Simulation summary

When a substitutional Pd impurity at the Hf site (Pd_Hf) in CdI2-type hafnium(IV) telluride (1 in 9) is calculated with r²SCAN+rVV10, the substitution energy is 2.71 eV. When Hg substituting for Ag in AgC4N3 in Ima2 (1 in 4) is calculated with BEEF-vdW (remark: doubtful: it relaxed to a cell whose proportions differ from the given one's by over 8%), the substitution energy is 1.20 eV. When a substitutional Si impurity at the Ge site (Si_Ge) (site 1 of 3) in Ba2MgAu3Ge4 in P-4m2, tetragonal (1 in 16) is calculated with DFT-r2SCAN, the substitution energy is 0.16 eV. When a substitutional Ta impurity at the Hf site (Ta_Hf) in HfMoGa6 in P4/mmm, tetragonal (1 in 4) is calculated with DFT-PBEsol, the substitution energy is 0.89 eV. We ran LAK on a substitutional Ge impurity at the Mo site (Ge_Mo) in 2H-molybdenum(IV) sulfide (1 in 8) (remark: doubtful: it includes the strain energy of another functional's geometry) and found that its substitution energy is 5.34 eV. When Ir substituting for Zn in wurtzite-stannite Cu2ZnGeS4 in Pmn21 (1 in 4) is calculated with DFT-HSE06, the substitution energy is 3.25 eV. We ran DFT-HSE06 on a substitutional Zr impurity at the La site (Zr_La) in La2RuNi3 in R-3m, rhombohedral (1 in 8) and found that its substitution energy is -0.10 eV. We ran DFT-PBEsol on a substitutional S impurity at the Te site (S_Te) (next to 4 Cd) in Cd3HgTe4 in Amm2, orthorhombic (1 in 16) and found that its substitution energy is -0.32 eV.